Crystal	Symmetry	System	Method	Remark	Result
Mg2GeSe4	Fd-3m	-	DFT-r2SCAN	-	E$_{form}$ -0.87 eV atom⁻¹
Se3S	C2	C2 order with 50% unlike pairs	r²SCAN+D3(BJ)	-	V/N 28.4 Å³ per atom
ScSeCl	Pmmn	-	rev-vdW-DF2	doubtful	reciprocal of the direction-averaged inverse hole effective mass 0.529 m₀
Mo$_{2}$Ta	P6$_{3}$/mmc	-	DFT-PBEsol	-	softest optical mode frequency at q = 0 (negative if unstable) 60.96 cm-1
Ti$_{3}$TaP$_{2}$	I4mm	-	DFT-r2SCAN	-	polycrystalline shear modulus in the Voigt-Reuss-Hill approximation 97.01 GPa; VRH-averaged elastic modulus E 246.9 GPa; C11 260.8 GPa; C12 144.0 GPa; C13 113.4 GPa; C33 374.5 GPa
Ni$_{2}$TiTa	P4/mmm	-	LAK	doubtful: it includes the strain energy of another functional's geometry	E$_{form}$ -0.09 eV atom⁻¹
Ca$_{4}$As$_{2}$ClI	R3m	R3m site ordering, fraction of unlike pairs = 10%	DFT-PBEsol	-	D(E) averaged from about 0.4 eV below to about 0.4 eV above E$_{F}$ 0.523 states/eV per atom; total energy minus that of the R$\bar{3}$m configuration in which 40% of pairs are unlike 252.4 meV atom⁻¹
Cd3GeO	Pm-3m	-	DFT-PBEsol	-	softest optical mode frequency at q = 0 (negative if unstable) -81.19 cm-1
Hf$_{2}$AgCuK$_{2}$Te$_{6}$	Amm2	-	DFT-PBEsol	doubtful: two programs disagree under PBEsol	index of refraction at 193 nm 1.733
AuScSr$_{2}$O$_{6}$	Fm$\bar{3}$m	at p = 3 GPa	PBEsol0	-	calculated E$_{g}$ (direct) 4.019 eV
Al$_{3}$B$_{5}$P$_{5}$As$_{3}$	P3m1	-	PET-OMAD-S (machine-learned potential)	-	V/N 15.3 Å³ per atom
NaSbO3	Cmcm	-2% uniaxial strain along [010]	DFT-PBEsol	-	CBM effective mass 0.47 m₀
Al$_{2}$GaInBAs$_{5}$	Cm	-	DFT-r2SCAN	-	V/N 21.8 Å³ per atom
Lu2Ge2O7	P43212	-	DFT-PBEsol	-	CBM effective mass 0.39 m₀
Fe$_{2}$CuIO$_{6}$	R3	-	DFT-r2SCAN	not the ground state	density 5.743 g cm⁻³; mean nearest-neighbour (NN) spacing 1.979 Å; unit-cell parameter a 5.364 Å; cell length c 13.86 Å; average of the 6 shortest interatomic distances from the Fe site 2.070 Å
Co$_{4}$WAl$_{5}$	P4/mmm	-	PET-OMat-S (machine-learned potential)	-	polycrystalline shear modulus in the Voigt-Reuss-Hill approximation 93.79 GPa; VRH-averaged elastic modulus E 240.2 GPa; C11 283.3 GPa; C12 132.9 GPa; C13 145.0 GPa; C33 233.0 GPa
SnNi3S4	P-43m	-	DFT-r2SCAN	without LO-TO splitting	highest Γ-point phonon frequency 343 cm-1
ZrMnO$_{3}$	R3c	-	DFT-HSE06	-	calculated bandgap energy 4.58 eV
Pb$_{4}$H$_{6}$Cl$_{10}$Si$_{4}$	P$\bar{1}$	-	HSE06+D3	-	calculated E$_{g}$ (direct) 3.203 eV
EuI3O9	P21/c	-	TASK	-	magnetic moment per atom 0.46 Bohr magnetons per atom
LiSbS$_{2}$	Pnma	-	MACE-MPA-0+D3(BJ) (machine-learned potential)	-	softest optical mode frequency at q = 0 (negative if unstable) 14.01 cm-1
W$_{5}$Zr$_{4}$Ta	P4/mmm	-	DFT-HSE06	-	softest optical mode frequency at q = 0 (negative if unstable) 32.47 cm-1
Zr$_{6}$GeSb	Pm$\bar{3}$	-	DFT-HSE06	doubtful: it includes the strain energy of another functional's geometry	E$_{form}$ -0.41 eV atom⁻¹
MgCd2Zn3Te6	Cm	-	vdW-DF-C09	-	calculated E$_{g}$ (direct) 1.006 eV